At the transition-state theory on optB88-vdW//r²SCAN+rVV10 level, the reaction N-H* + RuO4 → N-RuO3(OH)* (with one of the surface's N pulled off it and onto the Ru in the product's settled form) on aminated m-HfO₂(001) with 3.8 bridging NH₂/nm² and 3.8 bridging OH/nm² (1.06 nm² supercell, gas pressure 10 Pa) (remark: r2SCAN+rVV10 missed its lab check on sticking probabilities; includes a rearrangement of the surface; the product can fall back, so it assumes a further step that takes 1 s; the slab has a lower form) shows a log10 of the net rate per site in s⁻¹ at 150 °C, ignoring competing reactions of -7.0, a log10 of the net rate per site in s⁻¹ at 250 °C, ignoring competing reactions of -5.6, a log10 of the net rate per site in s⁻¹ at 350 °C, ignoring competing reactions of -5.6 and a log10 of the net rate per site in s⁻¹ at 450 °C, ignoring competing reactions of -6.5.
At the r²SCAN+rVV10 level, the reaction MoCl5 → MoCl4* + Cl* at a full inhibitor layer of butanethiol (bound by BuSH → C4H9S* + ½ H2; 5.4 per nm²) on bare Pt(111) (1.67 nm² cell) (remark: not checked against measurements; the inhibitors move aside, over an unknown barrier) shows an E(adsorbed products) − E(separated reactants) of 0.32 eV.
According to r²SCAN+rVV10, bis(ethylcyclopentadienyl)ruthenium adsorbed on a full inhibitor layer of (tert-butyl)(dimethylamino)dimethylsilane (bound by SiMe2(tBu)(NMe2) + H* → SiC6H15* + C2H7N; 2.1 per nm²), less one molecule per cell, on a-SiO₂ slab with 4.1 surface OH per nm² (supercell area of 1.45 nm²) (remark: one patch of a glass that a learned potential made; the slab has a lower form) has a closest-contact distance r_min from adsorbate H to inhibitor H of 1.91 Å, a precursor Ru height relative to the top of the undisturbed layer (highest heavy atom) of -0.9 Å and a net QTAIM (Bader) charge of the adsorbed species of 0.01 e.
According to r²SCAN+rVV10, H2O adsorbed on a full inhibitor layer of butylamine (bound by BuNH2 → C4H10N* + ½ H2; 6.1 per nm²) on bare W(110) (1.48 nm² cell) has a difference in cell dipole moment, after minus before adsorption (positive if its positive end points outward) of 0.25 e Å, a work-function shift on adsorption of -0.30 eV, a zero-point energy (ZPE) contribution to the adsorption energy of 0.02 eV and a harmonic-limit adsorption entropy at 250 °C, 1 bar of -80 J/(mol K).
At the r²SCAN+rVV10 level, TiBr4 adsorbed on a full inhibitor layer of butanethiol (bound by BuSH → C4H9S* + ½ H2; 6.1 per nm²) on bare Cu(111) surface (supercell area of 1.48 nm²) (remark: not checked against measurements) shows a molecular ΔE_ads (negative for binding) of -0.57 eV.
According to transition-state theory on HSE06-D3(BJ)//r²SCAN+rVV10, trimethylindium adsorbed on a full inhibitor layer of aniline (bound by aniline + OH* → C6H6N* + H2O; 4.5 per nm²), less one molecule per cell, on amorphous Al2O3 with 7.2 OH per nm² (1.11 nm² cell, gas at 10 Pa) (remark: not checked against measurements; one patch of a glass that a learned potential made; the slab has a lower form; with estimated vibrations) has a lg θeq for molecular adsorption at 250 °C, with no reactions considered of -5.6.
According to transition-state theory on optB88-vdW//r²SCAN+rVV10, the reaction O-H* + MoO2Cl2 → O-MoO2Cl* + HCl at a full inhibitor layer of aniline (bound by aniline + OH* → C6H6N* + H2O; 3.6 per nm²) on Co native oxide surface model: wurtzite CoO(0001), 5.7 OH/nm², all bridging (1.40 nm² supercell, gas pressure 10 Pa) (remark: not checked against measurements; this method nearly closes the oxide's gap; with estimated vibrations) has a log10 of the net rate per site in s⁻¹ at 250 °C, ignoring competing reactions of 4.2, a log10 of the net rate per site in s⁻¹ at 400 °C, ignoring competing reactions of 4.2 and a log10 of the net rate per site in s⁻¹ at 550 °C, ignoring competing reactions of 4.1.
According to transition-state theory on optB88-vdW//r²SCAN+rVV10, the reaction O-H* + HfCl4 → O-HfCl3* + HCl at a full inhibitor layer of 3-hexyne (bound by hexyne + H* → C6H11*; 2.7 per nm²), less one molecule per cell, on amorphous WO₃ surface bearing 4.1 OH groups per square nanometer, a model of the native oxide on W metal (1.46 nm² supercell, gas pressure 10 Pa) (remark: not checked against measurements; one patch of a glass that a learned potential made; with estimated vibrations) has an Arrhenius Ea of the reaction from the adsorbed state at 250 °C of 0.61 eV, a decadic logarithm of the rate coefficient in s⁻¹ for reaction out of the adsorbed state at 250 °C of 7.3 and a log10 of the reactive sticking coefficient at 250 °C of -0.2.
At the r²SCAN+rVV10 level, the reaction MoH2(PhEt)* + H2 → MoH3(PhEt·H)* on Si(100)-(2×1), with one H on each dimer atom, carrying the product of Mo(PhEt)2 → Mo(PhEt)* + PhEt (with further changes of bonds) (supercell area of 1.18 nm²) (remark: the precursor's own reaction is doubtful) shows a lower bound on the imaginary frequency along the reaction coordinate at the transition state of 1006 cm^-1 and a ZPE(TS) − ZPE(separated reactants) of 0.11 eV.
At the rev-vdW-DF2//r²SCAN+rVV10 level, the reaction MoO2Cl2 → MoO2Cl* + Cl* at a full inhibitor layer of (dimethylamino)trimethylsilane (bound by SiMe3(NMe2) → SiC5H14N* + H*; 2.7 per nm²), less one molecule per cell, on pristine Si–Co–Si trilayer-terminated CoSi₂(111) (supercell area of 1.10 nm²) (remark: not checked against measurements; from a constrained structure, not a true saddle) shows a transition-state energy referenced to the reactants at infinite separation of -2.31 eV and a TS energy on the inhibited surface relative to that on the uninhibited surface, each at its best site of 0.24 eV.
According to r²SCAN+rVV10, the reaction Ru(EtCp)2 → C14H17Ru* + H* (by C-H scission; Ru(EtCp)2 = bis(ethylcyclopentadienyl)ruthenium) at a full inhibitor layer of trimethoxy(propyl)silane (bound by Si(nPr)(OMe)3 → SiC6H15O3* + ½ H2; 1.4 per nm²) on bare Co(0001) surface (supercell area of 1.47 nm²) (remark: an unconfirmed saddle; the inhibitors move aside, over an unknown barrier) has a C–H distance between the reacting atoms in the transition state of 1.56 Å, a H–Co distance between the reacting atoms in the transition state of 1.56 Å and a C–Co distance between the reacting atoms in the transition state of 1.98 Å.
According to transition-state theory on ωB97M-V//r²SCAN+rVV10, tetrakis(tert-butoxo)hafnium adsorbed on a-Si₃N₄ surface at coverages of 4.3 nm⁻² for F and 4.3 nm⁻² for NH (supercell area of 1.16 nm²) (remark: not checked against measurements; crowded by its periodic images; one patch of a glass that a learned potential made; the slab has a lower form) has an Arrhenius parameter Ea of molecular desorption at 250 °C of 1.30 eV, a log10 of the molecular desorption rate constant in s⁻¹ at 150 °C of 5.1, a log10 of the molecular desorption rate constant in s⁻¹ at 250 °C of 8.1, a log10 of the molecular desorption rate constant in s⁻¹ at 350 °C of 10.1 and a log10 of the molecular desorption rate constant in s⁻¹ at 450 °C of 11.5.
According to r²SCAN+rVV10, the reaction [C6H9]* + RuO4 → [C6H9]O2RuO2* at a full inhibitor layer of 1-hexyne (bound by BuCCH → C6H9* + ½ H2; 5.6 per nm²) on pristine (100) surface of TiN (supercell area of 1.78 nm²) (remark: not checked against measurements; other bonds change too) has an E(adsorbed products) − E(separated reactants) of -6.46 eV.
At the transition-state theory on r²SCAN+rVV10 level, the reaction O-H* + Si(nPr)(OMe)3 → O-Si(nPr)(OMe)2* + MeOH (Si(nPr)(OMe)3 = trimethoxy(propyl)silane) on a-TiO₂ slab with 4.1 surface OH per nm² (1.46 nm² supercell, gas pressure 10 Pa) (remark: this method missed its lab check on sticking probabilities; one patch of a glass that a learned potential made; the saddle covers only part of the step; the saddle may be that of another motion) shows a log10(A / s⁻¹) for the reaction from the adsorbed state at 250 °C of 12.6, a decadic logarithm of the rate coefficient in s⁻¹ for reaction out of the adsorbed state at 250 °C of 6.2 and a log10 of the reactive sticking coefficient at 250 °C of -1.8.
At the transition-state theory on optB88-vdW//r²SCAN+rVV10 level, the reaction Si-H* + Hf(OtBu)4 → Si-OtBu* + HfH(OtBu)3 (Hf(OtBu)4 = tetrakis(tert-butoxo)hafnium) on H/4H-SiC(0001) (one H on every first-layer Si) (1.56 nm² supercell, gas pressure 10 Pa) (remark: r2SCAN+rVV10 missed its lab check on sticking probabilities; a lower path may exist; on the hexagonally stacked one of this polytype's two terraces; with estimated vibrations) shows a log10 of the net rate per site in s⁻¹ at 150 °C, ignoring competing reactions of -29.9, a log10 of the net rate per site in s⁻¹ at 250 °C, ignoring competing reactions of -25.4, a log10 of the net rate per site in s⁻¹ at 350 °C, ignoring competing reactions of -22.3 and a log10 of the net rate per site in s⁻¹ at 450 °C, ignoring competing reactions of -20.1.
At the transition-state theory on r²SCAN+rVV10 level, the reaction Mo(CO)6 → Mo(CO)6* (between the inhibitors) at a full inhibitor layer of (dimethylamino)trimethylsilane (bound by SiMe3(NMe2) → SiC5H14N* + ½ H2; 2.0 per nm²) on bare Mo(110) surface (1.54 nm² supercell, gas pressure 10 Pa) (remark: not checked against measurements; from a constrained structure, not a true saddle; its electronic state is in doubt; the inhibitors move aside, over an unknown barrier; the top may be a constrained point on the way into the layer; with estimated vibrations) shows a log10(A / s⁻¹) for the reaction from the adsorbed state at 250 °C of 9.4 and a decadic logarithm of the rate coefficient in s⁻¹ for reaction out of the adsorbed state at 250 °C of 5.1.
At the transition-state theory on optB88-vdW//r²SCAN+rVV10 level, the reaction MoO2Cl2 → MoOCl2* + O* at a full inhibitor layer of butanethiol (bound by BuSH → C4H9S* + ½ H2; 7.0 per nm²) on bare Rh(111) surface (0.99 nm² supercell, gas pressure 10 Pa) (remark: not checked against measurements; an inhibitor lifts off the surface, over an unknown barrier; from a constrained structure, not a true saddle; includes a rearrangement of the surface; its electronic state is in doubt; r2SCAN+rVV10's magnetism here may be an artefact; the final products' energy is unknown; the inhibitors move aside, over an unknown barrier; with estimated vibrations) shows a log10 of the net rate per site in s⁻¹ at 250 °C, ignoring competing reactions of -48.1, a log10 of the net rate per site in s⁻¹ at 400 °C, ignoring competing reactions of -37.4 and a log10 of the net rate per site in s⁻¹ at 550 °C, ignoring competing reactions of -30.5.
According to transition-state theory on rev-vdW-DF2//r²SCAN+rVV10, dicobalt hexacarbonyl tert-butylacetylene adsorbed on a full inhibitor layer of aniline (bound by aniline → C6H6N* + ½ H2; 1.9 per nm²) on bare Ru(0001) surface (supercell area of 1.57 nm²) (remark: not checked against measurements; with estimated vibrations) has an Arrhenius parameter Ea of molecular desorption at 250 °C of 0.84 eV, a log10 of the molecular desorption rate constant in s⁻¹ at 150 °C of 8.8, a log10 of the molecular desorption rate constant in s⁻¹ at 250 °C of 10.8 and a log10 of the molecular desorption rate constant in s⁻¹ at 350 °C of 12.1.
At the r²SCAN+rVV10 level, the reaction O-H* + Ru(dmbd)(CO)3 → O-Ru(CO)3(dmbd·H)* (Ru(dmbd)(CO)3 = tricarbonyl(2,3-dimethylbutadiene)ruthenium) on amorphous Si₂N₂O functionalized with NH₂ at 1.7/nm², OH at 3.4/nm² and NH at 3.4/nm² (supercell area of 1.18 nm²) (remark: not checked against measurements; its edge-sharing tetrahedra may be unusually reactive; one patch of a glass that a learned potential made; the slab has a lower form) shows a ΔE, separated reactants → adsorbed products, annealed surface of -0.34 eV.